First-principles data

Calculations on an O atom (bonded to 1 In, 1 Ga and 2 Zn; 3.78 Å from the defect) at interstitial H (charge -1; as a hydroxyl; nearest metals Zn at 2.3 Å, Zn at 2.6 Å, Zn at 2.6 Å, In at 2.7 Å and Zn at 2.9 Å) in amorphous InGaZnO4 (cooled at 3 K/ps) with r²SCAN (remark: such values missed their lab check; a learned potential made the glass; metals trap two of the electrons, and in HSE06 such forms are almost never as stable as charge +1; includes a lasting rearrangement of the glass) yield a quadrupole coupling C_Q of ¹⁷O of -3.12 MHz and a field-gradient asymmetry η of 0.64.